First-principles data

DFT-LDA predicts that AuIr2Mg6 (P-3m1) has a density of states N(E) averaged over approximately EF ± 0.2 eV of 0.398 states/eV per atom.
HSE06+D3(BJ) predicts that ScSiTe3 (P-31m) has an average volume per atom of 28.3 Å3/atom.